[GGA-PBE] HfO2 (P42/nmc) (remark: doubtful): total energy relative to the CaF₂-type structure = -25.85 meV per atom